Computed values

| compound | symmetry | case | method | result |
|---|---|---|---|---|
| Ni$_3$Pt$_2$In$_2$Ga$_8$ | R$\bar{3}$m | (0001) surface | RPBE | energy of carbon adsorption with the revised Perdew–Burke–Ernzerhof (RPBE) functional 4.36 eV; RPBE-calculated adsorption energy E$_{ads}$ for CH$_3$ 0.87 eV; energy of adsorption of C minus that of CH$_3$ using the Hammer–Hansen–Nørskov revised PBE (RPBE) functional 3.49 eV |
| MnNi$_{23}$Sn$_8$ | Amm2 | (001) surface | RPBE | energy of carbon adsorption with the revised Perdew–Burke–Ernzerhof (RPBE) functional 1.69 eV; energy of oxygen adsorption with the revised Perdew–Burke–Ernzerhof (RPBE) functional 0.16 eV; ΔE_C* − ΔE_O* (RPBE) 1.53 eV |
| Ce3Ni3Sb4 | I-43d | (110) surface | RPBE | energy of carbon adsorption with the revised Perdew–Burke–Ernzerhof (RPBE) functional 3.10 eV |
| YTiGe | P4/nmm | (001) surface | RPBE | energy of carbon adsorption with the revised Perdew–Burke–Ernzerhof (RPBE) functional 3.14 eV |
| SrO | R$\bar{3}$m | (01$\bar{1}$2) surface | RPBE | energy of carbon adsorption with the revised Perdew–Burke–Ernzerhof (RPBE) functional 4.32 eV |
| ordered Fe$_3$Sn$_{0.5}$Ge$_{0.5}$ | P$\bar{6}$m2 | (0001) surface | RPBE | energy of carbon adsorption with the revised Perdew–Burke–Ernzerhof (RPBE) functional 2.35 eV; energy of oxygen adsorption with the revised Perdew–Burke–Ernzerhof (RPBE) functional -0.33 eV; ΔE_C* − ΔE_O* (RPBE) 2.68 eV |
| Cu$_2$ZnSiTeSe$_3$ | Cm | (010) surface | RPBE | energy of carbon adsorption with the revised Perdew–Burke–Ernzerhof (RPBE) functional 4.03 eV |
| CsCl-type RuSi | Pm-3m | (110) surface, slab: large | RPBE | energy of carbon adsorption with the revised Perdew–Burke–Ernzerhof (RPBE) functional 2.78 eV; energy of oxygen adsorption with the revised Perdew–Burke–Ernzerhof (RPBE) functional 0.14 eV; ΔE_C* − ΔE_O* (RPBE) 2.65 eV |